Calculated properties

crystal, symmetry, experiment, method, result
CaVO₃, R3̄c, "CaVO3 (perovskite type, Pnma): density 4.291 g/cm³ (X-ray cell volume)", DFT (r2SCAN), volumetric mass density 4.358 g cm⁻³; average nearest-neighbour interatomic distance 1.996 Å; a 5.327 Å; c 12.94 Å; V-site bond length averaged over the 6 nearest neighbours 1.899 Å
ordered In₀.₇₅Al₀.₂₅Sb₀.₇₅As₀.₂₅, Cm, -, hybrid DFT (HSE06), volumetric mass density 5.309 g cm⁻³; average nearest-neighbour interatomic distance 2.628 Å; a 8.951 Å; b lattice parameter 8.971 Å; c 7.730 Å; conventional unit cell angle β 125.1 deg
CGeSi₄, Cm, -, DFT (r2SCAN), volumetric mass density 3.250 g cm⁻³; average nearest-neighbour interatomic distance 2.088 Å; a 12.06 Å; b lattice parameter 3.580 Å; c 5.143 Å; conventional unit cell angle β 115.0 deg
Ni₂CuTi, I4/mmm, -, DFT (r2SCAN), volumetric mass density 8.073 g cm⁻³; average nearest-neighbour interatomic distance 2.537 Å; a 3.659 Å; c 7.030 Å; Ti-site bond length averaged over the 12 nearest neighbours 2.554 Å
CGe5Si2, Pmm2, -, DFT (r2SCAN), volumetric mass density 4.754 g cm⁻³; average nearest-neighbour interatomic distance 2.211 Å; a 3.729 Å; b lattice parameter 7.591 Å; c 5.322 Å; C-site bond length averaged over the 4 nearest neighbours 2.076 Å
CaPtLi₂, P4/mmm, -, DFT (r2SCAN), volumetric mass density 5.324 g cm⁻³; average nearest-neighbour interatomic distance 2.875 Å; a 4.066 Å; c 4.698 Å; Li-site bond length averaged over the 12 nearest neighbours 3.029 Å
Ba3SrCd2Sb4, Cm, -, hybrid DFT (HSE06), volumetric mass density 5.417 g cm⁻³; average nearest-neighbour interatomic distance 3.123 Å; a 18.50 Å; b lattice parameter 4.878 Å; c 8.231 Å; conventional unit cell angle β 90.31 deg
ordered BiPTe₂I₀.₅Br₁.₅, Cm, -, r2SCAN+D3(BJ), volumetric mass density 5.749 g cm⁻³; average nearest-neighbour interatomic distance 2.740 Å; a 13.34 Å; b lattice parameter 8.094 Å; c 9.669 Å; conventional unit cell angle β 131.3 deg